Simulation summary

1. rhombohedral BaTiO3 (space group R3m), Ca on Ti's site: r2SCAN meta-GGA net atomic charge of Ca from Bader analysis, defect charge state 0 1.54 e, net atomic charge of Ca from Bader analysis, defect charge state -2 1.52 e
2. zincblende boron nitride, Ca atom occupying a B lattice site: r2SCAN meta-GGA (remark: this charge state isn't settled) net atomic charge of Ca from Bader analysis, defect charge state +2 1.37 e, net atomic charge of Ca from Bader analysis, defect charge state +1 1.35 e
3. zinc-blende GaSb (space group F-43m), Ca on Ga's site: r²SCAN+rVV10 (remark: this charge state isn't settled) net atomic charge of Ca from Bader analysis, defect charge state +1 1.38 e
4. monoclinic As2Se3 (space group P21/c), Ca on As's site, on the 4e site with 3 Se neighbours at a mean 2.42 Å: r²SCAN+rVV10 net atomic charge of Ca from Bader analysis, defect charge state +3 1.53 e, net atomic charge of Ca from Bader analysis, defect charge state +1 1.50 e, net atomic charge of Ca from Bader analysis, defect charge state -1 1.49 e
5. ferroelectric lithium niobate, Ca atom occupying a Nb lattice site: r2SCAN meta-GGA (remark: this charge state isn't settled) net atomic charge of Ca from Bader analysis, defect charge state +3 1.62 e